DFT results

Calculations on FePdTeO6 (No. 5) with r²SCAN+U yield an electron effective mass of 2.90 m_e.